First-principles data

monoclinic hafnium dioxide, Ca$_{Hf}$–Si$_{Hf}$ pair, charge -1, spin 1/2, about C1 symmetry, nucleus: Hf with 7 O at 2.02 to 2.33 Å, 3.54 Å from the atom with the most spin / HSE06 (remark: this charge is never the stable one; the isotropic part lacks core polarization) / isotropic ¹⁷⁷Hf hyperfine coupling a: -9.70 MHz / axial ¹⁷⁷Hf hyperfine coupling b (A∥ = a + 2b): 0.70 MHz
HfZrO$_{4}$ (hafnium zirconate) (space group No. 7), Ta$_{Hf}$ center, polar orthorhombic phase, Hf and Zr in alternate (001) planes, charge -2, spin 1/2, about C1 symmetry, nucleus: Hf with 7 O at 2.06 to 2.44 Å, 3.13 Å from the atom with the most spin / PBEsol on HSE06 geometries (remark: hardly checked against measurements for such a metal; this charge is never the stable one; the isotropic part lacks core polarization) / isotropic ¹⁷⁷Hf hyperfine coupling a: 28.8 MHz / axial ¹⁷⁷Hf hyperfine coupling b (A∥ = a + 2b): 4.24 MHz